Simulation summary

Within r²SCAN, AlSb is found to have a bulk modulus of 56 GPa. As measured, it has a bulk modulus of 58 GPa (zincblende).
Within PET-OMat-S (machine-learned potential), CsCl-type ThBi is found to have a bulk modulus of 74 GPa.
Within rev-vdW-DF2, trigonal Pb$_{2}$CdI$_{6}$ in P3m1 is found to have a bulk modulus of 15 GPa.
PbAl7 in P4/mmm was studied in r²SCAN, where its bulk modulus equals 68 GPa.
Within MACE-MPA-0 (machine-learned potential), HfZr3S8 in R-3m is found to have a bulk modulus of 84 GPa.
Within PET-MAD-S 1.6 (machine-learned potential), trigonal ordered AlSb$_{0.75}$As$_{0.25}$ in P3m1 is found to have a bulk modulus of 55 GPa.
cubic LiAuCuTl in F$\bar{4}$3m was studied in PET-OMat-S (machine-learned potential), where its bulk modulus equals 65 GPa.
Within GGA-PBEsol, BaPb2S3 in P-3m1 is found to have a bulk modulus of 55 GPa.